Simulation summary

Within r²SCAN, neutral hydrogen at an interstitial site (H_i) in SrRuIrO6 (#149) (27-atom supercell) (remark: doubtful) is found to have a maximum host-atom displacement of 0.226 Å.

Within PBEsol, a neutral native strontium interstitial (Sr_i) in SrIn8 (#139) (27-atom supercell) (remark: doubtful: the cells may differ in a second way, such as a distortion that only some of them made, so their differences needn't come from the stated change) is found to have a maximum host-atom displacement of 2.629 Å.

Within r²SCAN, a neutral native cadmium interstitial (Cd_i) in CdPd3O4 (#223) (32-atom supercell) is found to have a maximum host-atom displacement of 1.959 Å.

Within r²SCAN, neutral carbon at an interstitial site (C_i) in TiTaRu6 (#123) (32-atom supercell) is found to have a maximum host-atom displacement of 0.154 Å.

Within r²SCAN, a neutral vacancy on the oxygen sublattice (V_O) (next to 1 Ta) in La6TaO12 (#148) (38-atom supercell) is found to have a maximum host-atom displacement of 0.290 Å.

Within HSE06, a neutral H interstitial in Be2La2O5 (C2/c) (36-atom cell) is found to have a maximum host-atom displacement of 0.252 Å.

Within r²SCAN, a neutral native oxygen interstitial (O_i) in RuIr3O8 (#71) (24-atom supercell) is found to have a maximum host-atom displacement of 0.656 Å.

A neutral P vacancy (site 1 of 6) in GaAl4B3P8 (Cm) (32-atom cell) was studied in r²SCAN, where its maximum host-atom displacement equals 0.491 Å.

Within r²SCAN, a neutral H interstitial in BaLaFeBiO6 (Cm) (30-atom cell) is found to have a maximum host-atom displacement of 0.360 Å.

A neutral native zirconium interstitial (Zr_i) in Sc3ZrSb2 (#115) (24-atom supercell) was studied in r²SCAN (remark: doubtful: a label or description may not fit the structure that was computed), where its maximum host-atom displacement equals 2.348 Å.

Neutral hydrogen at an interstitial site (H_i) in MnNiCu2 (#123) (32-atom supercell) was studied in PBEsol, where its maximum host-atom displacement equals 0.067 Å.

A neutral native gallium interstitial (Ga_i) in Zn2Cr3GaSe8 (#166) (28-atom supercell) was studied in r²SCAN (remark: not the ground state), where its maximum host-atom displacement equals 0.251 Å.